An O atom (bonded to H and C, and to Ga of the surface) of intact adsorbed iPrOH on clean In0.5Ga0.5As(110) (coverage 0.69 per nm²) was studied in r²SCAN ΔSCF on r²SCAN+rVV10 geometries (remark: not checked against measurements; the alloy is an ordered stand-in), where its O 1s core-level shift (CLS) vs. O bonded to H and C in gas-phase iPrOH equals -0.42 eV, its initial-state part of the O 1s shift (relative to O bonded to H and C in gaseous iPrOH) equals 2.22 eV and its final-state (screening) part of the O 1s shift (relative to O bonded to H and C in gaseous iPrOH) equals -2.64 eV.

Within r²SCAN ΔSCF on HSE06 geometries, an O atom (bonded to 2 Si at 1.61 to 1.67 Å with an angle of 131°; 3.1 Å from the defect's centre; 1.5 Å into the amorphous SiO2 from the interface) at a Si dangling bond (backed by two Si and one Ge, a centre of the Pb family) (charge -1; 0.7 Å into the Si0.5Ge0.5 from the interface) in a stack of SiO2/strained-Si0.5Ge0.5(001) (in-plane lattice constant of Si) (remark: atoms' shifts narrowly missed their lab check; one small model of the interface; the alloy is an ordered stand-in) is found to have an O 1s chemical shift relative to the same atom in the absence of the defect of -0.65 eV.

Within HSE06 ΔSCF, an O atom (bonded to 2 Si at 1.59 to 1.72 Å with an angle of 149°; 2.3 Å from the defect's centre; 1.4 Å into the amorphous SiO2 from the Si/SiO2 interface at the channel's lower face) at interstitial H (charge -1; 2.5 Å into the amorphous SiO2 from the SiO2/Hf0.5Zr0.5O2 interface nearest the channel's lower face) in a stack of Si(001)/SiO2/Hf0.5Zr0.5O2 stack (remark: atoms' shifts narrowly missed their lab check; one small model of the interface; atoms move off their sites) is found to have an O 1s chemical shift relative to the same atom in the absence of the defect of -1.86 eV.

An O atom (bonded to Ru; one of 2 alike) of intact adsorbed RuO4 on Si0.5Ge0.5(100) with Si–OH and Ge–H on every dimer, alternating sides along the dimer row (coverage 0.82 per nm²) was studied in PBEsol ΔSCF on r²SCAN+rVV10 geometries (remark: not checked against measurements; one random arrangement of the alloy; at best metastable, as a reacted form is lower; a bond of the surface opens; less sure, as electrons probably drifted into a level that the hole pulls down), where its ΔBE(O 1s) vs. O bonded to Ru in RuO4(g) equals -4.39 eV.

Within r²SCAN ΔSCF on HSE06+D3(BJ) geometries, an O atom (bonded to 2 Hf at 1.93 to 1.98 Å with an angle of 109°; 3.0 Å from the defect's centre; 1.2 Å into the amorphous HfO2 from the interface) at an O dangling bond (backed by one Hf) with Cl in place of the O (charge 0; 1.2 Å into the amorphous HfO2 from the interface) in a stack of HfO2 (amorphous) on WSe2 (monolayer) (remark: atoms' shifts narrowly missed their lab check; one small model of the interface) is found to have a core-level shift (CLS) of O 1s from its mean binding energy inside the pristine (defect-free) amorphous HfO2 of -0.93 eV.

Within PBEsol ΔSCF on r²SCAN+rVV10 geometries, an O atom (in O2; bonded to O, and to Si of the surface; accepting an H bond from N) of reacted O3 (split into H2NO (with NH2 from the slab, with no bond to the surface) and O2 (on Si)) on β-Si3N4(10-10) slab terminated by 4.5 NH2 and 4.5 NH per square nanometer of surface (coverage 0.76 per nm²) (remark: not checked against measurements; other products may be lower; less sure, as electrons probably drifted into a level that the hole pulls down) is found to have an O 1s binding energy minus that of O bonded to O in gaseous O3 of -4.79 eV.

Within HSE06 ΔSCF on r²SCAN geometries, an O atom (neighbours Zn at 2.04 Å (which has 4 O), In at 2.17 Å (5 O), In at 2.18 Å (5 O), In at 2.50 Å (5 O); 2.21 Å from the defect) at an O vacancy (charge +2; the missing O was bonded to 3 In and 1 Zn; nearest metals Zn at 2.1 Å, In at 2.4 Å, In at 2.5 Å, In at 3.0 Å and Zn at 3.7 Å) in indium zinc oxide (amorphous, 2 In per 1 Zn) (remark: not checked against measurements; a learned potential made the glass; includes a lasting rearrangement of the glass; without the cell's charged background, about 0.2 eV higher per unit of positive charge) is found to have an EB(O 1s) − ⟨EB(O 1s, defect-free film)⟩ of 0.15 eV.

Within r²SCAN ΔSCF, an O atom (of a hydroxyl; neighbours Zn at 2.07 Å (which has 4 O), Zn at 2.07 Å (4 O), Zn at 2.07 Å (4 O); H at 0.987 Å; 0.99 Å from the defect) at interstitial H (charge +1; as a hydroxyl; nearest metals Zn at 2.3 Å, Zn at 2.3 Å, Zn at 2.6 Å, Zn at 2.9 Å and In at 3.0 Å) in indium zinc oxide (amorphous, 1 In per 1 Zn) (remark: a learned potential made the glass; without the cell's charged background, about 0.2 eV higher per unit of positive charge) is found to have an EB(O 1s) − ⟨EB(O 1s, defect-free film)⟩ of 1.52 eV.

Within LAK ΔSCF on r²SCAN geometries, an O atom (neighbours Ga at 1.84 Å (which has 4 O), Ga at 1.86 Å (4 O), Ga at 1.98 Å (3 O); 2.16 Å from the defect) at an O vacancy (charge 0; the missing O was bonded to 3 Ga; nearest metals Ga at 1.4 Å, Ga at 1.6 Å, Ga at 2.3 Å, Ga at 3.1 Å and Ga at 3.6 Å) in amorphous Ga2O3 (remark: not checked against measurements; a learned potential made the glass) is found to have an EB(O 1s) − ⟨EB(O 1s, defect-free film)⟩ of 0.74 eV.

An O atom (neighbours Ga at 1.84 Å (which has 4 O), Zn at 2.00 Å (4 O), Zn at 2.05 Å (4 O), In at 2.37 Å (4 O); 2.57 Å from the defect) at an O vacancy with one H 3.0 Å away (charge -1; as H on metal; the missing O was bonded to 1 In and 2 Zn; the metals nearest to the vacant site are In at 1.5 Å, Zn at 1.7 Å, Zn at 2.6 Å, Ga at 3.1 Å and Zn at 3.1 Å) in amorphous In-Ga-Zn-O (In:Ga:Zn = 1:1:4) was studied in HSE06 ΔSCF on r²SCAN geometries (remark: not checked against measurements; a learned potential made the glass; metals trap two of the electrons, and in HSE06 such forms are almost never as stable as charge +1; without the cell's charged background, about 0.2 eV higher per unit of positive charge), where its EB(O 1s) − ⟨EB(O 1s, defect-free film)⟩ equals 0.18 eV.

An O atom (neighbours Ga at 1.81 Å (which has 4 O), Zn at 1.85 Å (4 O), Zn at 1.91 Å (4 O)) in gallium zinc oxide (amorphous, 1 Ga per 1 Zn) (defect-free, quenched sample 8) was studied in HSE06 ΔSCF on r²SCAN geometries (remark: not checked against measurements; a learned potential made the glass), where its EB(O 1s) − ⟨EB(O 1s, defect-free film)⟩ equals -0.34 eV.

Within PBEsol ΔSCF on r²SCAN+rVV10 geometries, an O atom (in C6H15O3Ti; bonded to C and Ti; one of 2 alike) of the adsorbed product of the step O-Ti(OiPr)3* + H2O → O-Ti(OH)(OiPr)2* + iPrOH (earlier: Ti(OiPr)4 binds at O-H and loses OiPr as iPrOH) on non-crystalline Ta2O5 carrying 4.7 OH per nm² of surface (coverage 0.79 per nm²) (remark: not checked against measurements; one small patch, and a learned potential made the glass; the surface is metastable, as it has a lower form; the product may have lower forms) is found to have an O 1s XPS chemical shift vs. O bonded to C and Ti in gaseous Ti(O-i-Pr)4 of -0.78 eV.

An O atom (bonded to C and Al; accepting an H bond from O; one of 2 alike) of intact adsorbed Al(OEt)3 on α-cristobalite SiO2(101) with 4.9 single silanols per nm² (coverage 0.61 per nm²) was studied in HSE06 ΔSCF on r²SCAN+rVV10 geometries (remark: not checked against measurements), where its core-level O 1s binding-energy shift (relative to O bonded to C and Al in gaseous Al(OEt)3) equals -0.45 eV.

Within PBEsol ΔSCF on r²SCAN geometries, a vacancy on the O sublattice paired with an Y atom occupying a Hf lattice site in hafnium orthosilicate (I41/amd) (charge -1, atom: O with 1 Si at 1.61 Å, 1 Hf at 2.18 Å and 1 Y at 2.24 Å, 2.2 Å from the defect) (remark: such values missed their lab check) is found to have an O 1s XPS chemical shift relative to the defect-free host of -0.63 eV.

An O atom (bonded to C and Si; one of 2 alike) of intact adsorbed (3-aminopropyl)triethoxysilane on amorphous Al2O3 with 7.2 OH per nm² (coverage 0.45 per nm²) was studied in HSE06 ΔSCF on r²SCAN+rVV10 geometries (remark: not checked against measurements; one small patch, and a learned potential made the glass; the surface is metastable, as it has a lower form), where its core-level O 1s binding-energy shift (relative to O bonded to C and Si in gaseous APTES) equals 0.01 eV.

An O atom (bonded to 2 Hf at 1.97 to 2.04 Å and 1 La at 2.41 Å; bonded to the added La; 2.7 Å into the monoclinic HfO2(001) from the electrode's outer plane) at La on Ti's site (0.5 Å outside the electrode's outer plane) in a stack of Ti3AlC(001)/m-HfO2(001)/Ti3AlC(001) MIM structure was studied in PBEsol ΔSCF on r²SCAN geometries (remark: atoms' shifts narrowly missed their lab check; one small model of the interface; atoms move off their sites; the stack's own moments are left out; the shift's zero is unsure by a few tenths of an eV), where its O 1s binding energy shift referenced to the average in defect-free monoclinic HfO2(001) at 3–5.5 Å from the metal equals -0.90 eV, its initial-state binding-energy shift ΔE_init of O 1s w.r.t. the site average in pristine m-HfO2(001) at a distance of 3 to 5.5 Å from the metal equals -0.53 eV and its final-state term of ΔEB(O 1s) relative to the mean EB at 3–5.5 Å from the metal in defect-free monoclinic HfO2(001) equals -0.37 eV.

A Sc atom occupying a Hf lattice site paired with a Sc atom occupying a Hf lattice site in ordered Hf0.5Zr0.5O2 (Pc) (polar orthorhombic phase, Hf and Zr in alternate (001) planes, charge 0, atom: O with 1 O at 1.49 Å, 2 Sc at 2.19 to 2.26 Å and 1 Zr at 2.36 Å, 2.2 Å from the defect) was studied in HSE06 ΔSCF on r²SCAN geometries (remark: such values missed their lab check), where its O 1s core-level shift relative to the same site in the perfect crystal equals 2.70 eV and its O 1s core-level shift with respect to the site-averaged pristine bulk value equals 2.46 eV.

Within PBEsol ΔSCF on HSE06 geometries, an O atom (bonded to 3 Al at 1.78 to 1.89 Å; 3.0 Å from the defect's centre; 3.1 Å into the amorphous Al2O3 from the interface) at an O vacancy with added 2 H (charge 0; 1.3 Å into the amorphous Al2O3 from the interface) in a stack of amorphous Al2O3 film on amorphous SiO2 (remark: atoms' shifts narrowly missed their lab check; one small model of the interface) is found to have an O 1s chemical shift relative to the same atom in the absence of the defect of 0.01 eV, an initial-state term of ΔEB(O 1s) relative to the same atom in the defect-free model of 0.14 eV and a final-state contribution to the O 1s core-level shift relative to the same atom without the defect of -0.13 eV.

A vacancy on the Mg sublattice paired with a B atom occupying a Mg lattice site in B1 magnesia (charge -1, atom: O with 1 B at 1.46 Å and 4 Mg at 2.11 to 2.27 Å, 1.5 Å from the defect) was studied in PBEsol ΔSCF on r²SCAN geometries (remark: such values missed their lab check), where its O 1s XPS chemical shift relative to the defect-free host equals 1.15 eV.

An O atom (neighbours Ga at 1.91 Å (which has 4 O), In at 2.11 Å (5 O), In at 2.26 Å (6 O), In at 2.30 Å (6 O)) in amorphous In-Ga-Zn-O (In:Ga:Zn = 10:1:1) (defect-free, quenched sample 6) was studied in LAK ΔSCF on r²SCAN geometries (remark: not checked against measurements; a learned potential made the glass), where its EB(O 1s) − ⟨EB(O 1s, defect-free film)⟩ equals 0.45 eV.

Within HSE06 ΔSCF on r²SCAN geometries, an O atom (neighbours Zn at 1.90 Å (which has 4 O), Zn at 1.95 Å (4 O), In at 2.20 Å (5 O), In at 2.32 Å (6 O); 2.52 Å from the defect) at an O vacancy with one H 3.4 Å away (charge -1; as H on metal; the missing O was bonded to 1 In, 1 Ga and 2 Zn; the metals nearest to the vacant site are In at 1.4 Å, In at 2.1 Å, In at 2.1 Å, Zn at 3.0 Å and Ga at 3.4 Å) in amorphous In-Ga-Zn oxide (In:Ga:Zn = 4:2:3) (remark: not checked against measurements; a learned potential made the glass; metals trap two of the electrons, and in HSE06 such forms are almost never as stable as charge +1; without the cell's charged background, about 0.2 eV higher per unit of positive charge) is found to have an EB(O 1s) − ⟨EB(O 1s, defect-free film)⟩ of -0.69 eV.

An O atom (neighbours Ga at 1.88 Å (which has 5 O), In at 2.01 Å (4 O), In at 2.09 Å (6 O)) in amorphous In-Ga oxide (In:Ga = 1:5) (defect-free, quenched sample 7) was studied in HSE06 ΔSCF on r²SCAN geometries (remark: not checked against measurements; a learned potential made the glass), where its EB(O 1s) − ⟨EB(O 1s, defect-free film)⟩ equals 0.02 eV.

An O atom (bonded to 2 Si at 1.61 to 1.67 Å with an angle of 126°; 2.4 Å from the defect's centre; 0.8 Å into the amorphous Si3N4 from the interface) at a Si dangling bond (backed by two N and one O) with added Br (charge 0; 0.2 Å into the amorphous SiO2 from the interface) in a stack of SiO2/Si3N4 stack was studied in PBEsol ΔSCF on HSE06 geometries (remark: atoms' shifts narrowly missed their lab check; one small model of the interface), where its O 1s chemical shift relative to the same atom in the absence of the defect equals 0.27 eV, its initial-state term of ΔEB(O 1s) relative to the same atom in the defect-free model equals 0.33 eV and its final-state contribution to the O 1s core-level shift relative to the same atom without the defect equals -0.06 eV.

An O atom (neighbours In at 2.22 Å (which has 5 O), In at 2.22 Å (5 O), In at 2.23 Å (5 O), In at 2.25 Å (6 O); 2.55 Å from the defect) at an O vacancy holding one H (charge +1; as H on metal; the missing O was bonded to 4 In; nearest metals In at 2.0 Å, In at 2.2 Å, In at 2.4 Å, In at 2.6 Å and In at 3.3 Å) in indium gallium oxide (amorphous, 3 In per 1 Ga) was studied in LAK ΔSCF on r²SCAN geometries (remark: not checked against measurements; a learned potential made the glass; without the cell's charged background, about 0.2 eV higher per unit of positive charge), where its EB(O 1s) − ⟨EB(O 1s, defect-free film)⟩ equals 0.41 eV.

Within PBEsol ΔSCF on HSE06+D3(BJ) geometries, an O atom (bonded to 3 Hf at 2.02 to 2.07 Å; 5.0 Å from the defect's centre; 4.8 Å into the amorphous HfO2 from the other interface) at an O vacancy (charge 0; 4.2 Å into the amorphous HfO2 from the interface) in a stack of amorphous HfO2 on monolayer MoS2 (remark: atoms' shifts narrowly missed their lab check; one small model of the interface) is found to have an O 1s chemical shift relative to the same atom in the absence of the defect of 0.02 eV, an initial-state term of ΔEB(O 1s) relative to the same atom in the defect-free model of 0.04 eV and a final-state contribution to the O 1s core-level shift relative to the same atom without the defect of -0.02 eV.

Within HSE06 ΔSCF, an O atom (bonded to 4 Zr at 2.15 to 2.33 Å; 2.3 Å from the defect's centre; 5.9 Å into the amorphous ZrO2 from the interface) at an O vacancy (charge 0; 5.7 Å into the amorphous ZrO2 from the interface) in a stack of amorphous ZrO2 film on amorphous Al2O3 (remark: atoms' shifts narrowly missed their lab check; one small model of the interface; includes a wider rearrangement of the stack) is found to have an O 1s chemical shift relative to the same atom in the absence of the defect of 0.02 eV.

Within HSE06 ΔSCF on r²SCAN geometries, an O atom (neighbours Ga at 1.79 Å (which has 3 O), Ga at 1.87 Å (4 O), Zn at 2.01 Å (4 O); 3.62 Å from the defect) at an O vacancy (charge +2; the missing O was bonded to 1 In, 1 Ga and 1 Zn; nearest metals In at 2.1 Å, Zn at 2.3 Å, Ga at 2.6 Å, Ga at 3.7 Å and Ga at 3.9 Å) in amorphous In-Ga-Zn oxide (In:Ga:Zn = 1:2:1) (remark: not checked against measurements; a learned potential made the glass; without the cell's charged background, about 0.2 eV higher per unit of positive charge) is found to have an EB(O 1s) − ⟨EB(O 1s, defect-free film)⟩ of 0.72 eV.

Within r²SCAN ΔSCF on HSE06 geometries, an O atom (bonded to 3 Hf at 2.00 to 2.22 Å; 4.5 Å into the amorphous HfO2 from the SiO2/HfO2 interface nearest the channel's upper face) in a stack of HfO2/SiO2 on strained Si0.5Ge0.5(001) with the in-plane lattice constant of Si (remark: atoms' shifts narrowly missed their lab check; one small model of the interface; the alloy is an ordered stand-in; a final state kept from drawing electrons into an empty level; includes this model's interface dipole) is found to have a shift in oxygen 1s binding energy from the average for atoms inside the amorphous SiO2 layer atop the channel of -1.09 eV.

Within PBEsol ΔSCF on HSE06 geometries, an O atom (bonded to 1 Ga at 1.80 Å and 2 Zn at 1.91 to 2.00 Å; 0.8 Å from the defect's centre; 2.6 Å into the amorphous InGaZn4O7 from the interface) at an O vacancy (charge +2; 2.0 Å into the amorphous InGaZn4O7 from the interface) in a stack of amorphous HfO2 film on amorphous InGaZn4O7 (remark: atoms' shifts narrowly missed their lab check; one small model of the interface; includes a wider rearrangement of the stack; atoms move off their sites) is found to have a core-level shift (CLS) of O 1s from its mean binding energy inside the pristine (defect-free) amorphous InGaZn4O7 of 0.61 eV, an O 1s initial-state shift with respect to the average binding energy in the interior of the amorphous InGaZn4O7 without the defect of 0.35 eV and a core-hole relaxation contribution to the O 1s chemical shift vs. the defect-free a-InGaZn4O7 interior average of 0.26 eV.

An O atom (neighbours Ga at 1.86 Å (which has 4 O), Zn at 2.02 Å (4 O), In at 2.24 Å (5 O), In at 2.43 Å (6 O); 2.14 Å from the defect) at an O vacancy (charge +2; the missing O was bonded to 2 In and 1 Ga; nearest metals In at 2.0 Å, Ga at 2.1 Å, In at 2.7 Å, Zn at 3.1 Å and Ga at 3.1 Å) in amorphous In-Ga-Zn-O (In:Ga:Zn = 4:1:1) was studied in LAK ΔSCF on r²SCAN geometries (remark: not checked against measurements; a learned potential made the glass; without the cell's charged background, about 0.2 eV higher per unit of positive charge), where its EB(O 1s) − ⟨EB(O 1s, defect-free film)⟩ equals 0.69 eV.

An O atom (bonded to 2 Si at 1.61 to 1.62 Å with an angle of 126°; 2.0 Å from the defect's centre; 5.3 Å into the amorphous SiO2 from the interface) at a Si dangling bond (backed by three O) with added F (charge 0; 4.6 Å into the amorphous SiO2 from the interface) in a stack of SiO2-on-silicon system with (110) substrate orientation was studied in PBEsol ΔSCF on HSE06 geometries (remark: atoms' shifts narrowly missed their lab check; one small model of the interface), where its O 1s chemical shift relative to the same atom in the absence of the defect equals 0.29 eV, its initial-state term of ΔEB(O 1s) relative to the same atom in the defect-free model equals 0.17 eV and its final-state contribution to the O 1s core-level shift relative to the same atom without the defect equals 0.12 eV.

An O atom (neighbours Ga at 1.87 Å (which has 4 O), Ga at 1.94 Å (4 O), Ga at 2.07 Å (5 O), In at 2.43 Å (6 O); 3.42 Å from the defect) at an O vacancy holding one H (charge +1; as H on metal; the missing O was bonded to 1 In, 1 Ga and 2 Zn; nearest metals Zn at 1.9 Å, Zn at 1.9 Å, In at 2.2 Å, Ga at 2.5 Å and Ga at 3.6 Å) in amorphous In-Ga-Zn-O (In:Ga:Zn = 1:4:1) was studied in HSE06 ΔSCF on r²SCAN geometries (remark: not checked against measurements; a learned potential made the glass; without the cell's charged background, about 0.2 eV higher per unit of positive charge), where its EB(O 1s) − ⟨EB(O 1s, defect-free film)⟩ equals 0.90 eV.